Simulation summary

monoclinic CrSO₄ [C2/c, monoclinic] | mBEEF | largest single-site spin moment (m_max): 3.774 μ_B
orthorhombic magnesium vanadium oxide (MgV₂O₅) [Cmcm, orthorhombic], +2.4% uniaxial strain along [001] | HSE12 | largest single-site spin moment (m_max): 1.040 μ_B
cubic potassium nickel chloride (KNiCl₃) [Pm3̄m, cubic], on the lattice of KHgCl3 | SCAN+rVV10 | largest single-site spin moment (m_max): 1.728 μ_B
KTlInTiCl6 [R3], -1% biaxial strain in the (11-20) plane | r2SCAN meta-GGA | largest single-site spin moment (m_max): 0.871 μ_B | E_strain: -0.534 meV atom⁻¹ | mean in-plane normal stress in the tension-positive convention: -0.233 GPa
rhombohedral strontium rhenium fluoride (SrReF₆) [R3̄m, rhombohedral] | r2SCAN meta-GGA | largest single-site spin moment (m_max): 1.761 μ_B
trigonal Mn₃ZnSeTe₃ [P3m1, trigonal], on the lattice of Cd3ZnSeTe3 | MS2 | largest single-site spin moment (m_max): 4.384 μ_B
Sm6O6TeS2 [P-31m] | PBEsol+SOC | largest single-site spin moment (m_max): 5.022 μ_B | maximum absolute m_orb over all atomic sites: 1.971 μ_B
K3RhO4 [I4/mmm] | HSE06 hybrid DFT | largest single-site spin moment (m_max): 0.911 μ_B
BaMoAsO6 [P312] | r2SCAN meta-GGA | largest single-site spin moment (m_max): 0.801 μ_B
tetragonal cesium rubidium rhodium oxide (CsRb₂RhO₄) [I4̄m2, tetragonal] | PBEsol+SOC | largest single-site spin moment (m_max): 0.883 μ_B | maximum absolute m_orb over all atomic sites: 0.002 μ_B
LiLa2FeO6 [R-3], +1.5% uniaxial strain along [0001] | r2SCAN meta-GGA (remark: not the ground state) | largest single-site spin moment (m_max): 2.466 μ_B | E_strain: 1.686 meV atom⁻¹ | uniaxial tensile stress (negative in compression): 3.198 GPa
tetragonal CoNi₅Cu₄ intermetallic [P4/mmm, tetragonal], -1.6% uniaxial strain along [100] | DFT (PBEsol) | largest single-site spin moment (m_max): 1.646 μ_B | E_strain: 2.177 meV atom⁻¹ | uniaxial tensile stress (negative in compression): -4.092 GPa
trirutile CuTa₂O₆, -4.5% uniaxial strain along [110] | r2SCAN meta-GGA | largest single-site spin moment (m_max): 0.728 μ_B | E_strain: 10.02 meV atom⁻¹ | uniaxial tensile stress (negative in compression): -10.14 GPa
CsNiIrCl6 [P312] | DFT-LDA | largest single-site spin moment (m_max): 1.385 μ_B
monoclinic cadmium manganese sulfide (CdMnS₂) [Cm, monoclinic], -0.5% biaxial strain in the (100) plane | HSE06 hybrid DFT | largest single-site spin moment (m_max): 4.404 μ_B
SrCrF6 [R-3m] | LDA+SOC | largest single-site spin moment (m_max): 1.868 μ_B | maximum absolute m_orb over all atomic sites: 0.148 μ_B
monoclinic KOsOCl₄ [C2/m, monoclinic], +1.6% uniaxial strain along [010] | MVS (remark: doubtful: the k-mesh, or the interpolation on it, may be too coarse) | largest single-site spin moment (m_max): 0.682 μ_B
rhombohedral BaMnS₂O₈ [R3̄, rhombohedral] | r2SCAN meta-GGA | largest single-site spin moment (m_max): 4.603 μ_B
orthorhombic Ag₂CoGeSe₄ [Pmn2₁, orthorhombic], spins parallel | HSE06 hybrid DFT | largest single-site spin moment (m_max): 2.400 μ_B
hexagonal neptunium chloride (NpCl₃) [P6₃/m, hexagonal] | r2SCAN meta-GGA | largest single-site spin moment (m_max): 3.961 μ_B | median photon energy hν for optical transitions: 8.608 eV
rhombohedral thulium thallium telluride (TmTlTe₂) [R3̄m, rhombohedral] | HSEsol (remark: not the ground state) | largest single-site spin moment (m_max): 1.966 μ_B
monoclinic potassium lithium manganese oxide (KLiMnO₂) [C2/m, monoclinic], spins alternating (010) planes | LDA+U | largest single-site spin moment (m_max): 4.438 μ_B
hexagonal Eu₂O₃ | HSE06 hybrid DFT | largest single-site spin moment (m_max): 5.913 μ_B
tetragonal FeCdGe₂As₄ [I4̄, tetragonal] | HSE06 hybrid DFT | largest single-site spin moment (m_max): 3.449 μ_B